{"formula": "cubic CrAsSe", "sg": "P2_13", "case": "neutral interstitial hydrogen atom, vs. pure elements, 24 atoms/cell", "xc": "HSE06", "formation energy [eV]": 1.33}
{"formula": "wurtzite MgSe", "sg": "P63mc", "case": "Ag substituting for Mg, 1 in 24", "xc": "PBEsol", "calculated widest band gap in the vicinity of the Fermi level [eV]": 2.068, "calculated gap between the highest occupied and lowest unoccupied levels [eV]": 0.061, "lab value": "undoped MgSe (zincblende, F-43m): band gap = 4.0 eV"}